First-principles data

At the r²SCAN+rVV10 level, Al2MgSiP4 [#82] shows a shear modulus of 44 GPa and a Young's modulus of 114 GPa. At the DFT (r2SCAN) level, Ta2GeSiAs2 [#115] shows a shear modulus of 109 GPa and a Young's modulus of 267 GPa. According to r²SCAN+U, Rh3Fe2LiO8 [#166] has a shear modulus of 63 GPa and a Young's modulus of 170 GPa. At the DFT (r2SCAN) level, Mo6ReIr [Pm-3] shows a shear modulus of 124 GPa and a Young's modulus of 327 GPa. According to DFT (r2SCAN), Al3GaN4 [#6] has a shear modulus of 127 GPa and a Young's modulus of 317 GPa. According to DFT (r2SCAN), GaYPr6 [#123] has a shear modulus of 22 GPa and a Young's modulus of 54 GPa. According to DFT (r2SCAN), HfSi2O3N2 [#55] has a shear modulus of 103 GPa and a Young's modulus of 266 GPa. At the DFT (r2SCAN) level, Fe5AlS8 [R-3m] shows a shear modulus of 41 GPa and a Young's modulus of 106 GPa.